Calculated properties

[a mean-field microkinetic model on rev-vdW-DF2 (worse than guessing on published processes)] thermal ALD of Ni on Ni(111) from Ni(Me-amd)2, then B2H6, doses: 10 Pa for 2 s then 100 Pa for 10 s, with 5 s purges, Me-amd: N,N'-dimethylacetamidinate (remark: this model missed its lab check; the model has no sink for the precursor's carbon, so any that stays limits growth; saturation is unsure, as dense layers rebuild the surface; no growth of Ni, with solid B favoured; that may be false, as this functional puts deposition too far uphill): net GPC (Ni, 100 °C) = 0.00 atoms/nm², net GPC (Ni, 200 °C) = 0.00 atoms/nm², net GPC (Ni, 300 °C) = 0.00 atoms/nm², net GPC (Ni, 400 °C) = 0.00 atoms/nm²
[a mean-field microkinetic model on r2SCAN+rVV10//rev-vdW-DF2 (worse than guessing on published processes)] NiSi thermal ALD (Ni(CH2CHCH2)2 pulse, then SiCl4 pulse, then H2 pulse) on the Ni/Si-terminated (010) face of NiSi, axes b < a < c, doses: 10 Pa for 2 s then 100 Pa for 10 s then 100 Pa for 10 s, with 5 s purges (remark: this model missed its lab check; growth from the precursor alone may be false; the precursor already loosens a ligand as it lands; the model has no sink for the precursor's carbon, so any that stays limits growth; saturation is unsure, as dense layers rebuild the surface; self-limited growth, off the film's composition, with solid C favoured; not yet steady): net GPC (Ni, 200 °C) = 0.91 atoms/nm², net GPC (Si, 200 °C) = 0.00 atoms/nm²
[a mean-field microkinetic model on RPBE//rev-vdW-DF2 (worse than guessing on published processes)] Ni2Si growth by thermal ALD from alternating pulses of Ni(CO)4 (first) and SiH3N(CH3)2 (second) on a δ-Ni2Si(100) substrate with Ni termination (cell axes b < a < c), doses: 10 Pa for 2 s then 100 Pa for 10 s, with 5 s purges (remark: this model missed its lab check; growth from the precursor alone may be false; the model has no sink for the precursor's carbon, so any that stays limits growth; saturation is unsure, as dense layers rebuild the surface; unlimited, CVD-like growth from an endless supply of gas, off the film's composition, with solid C favoured): net GPC (Ni, 100 °C) = 59 atoms/nm², net GPC (Ni, 200 °C) = 1700 atoms/nm², net GPC (Si, 200 °C) = 1700 atoms/nm², net GPC (Ni, 300 °C) = 28000 atoms/nm², net GPC (Si, 300 °C) = 28000 atoms/nm²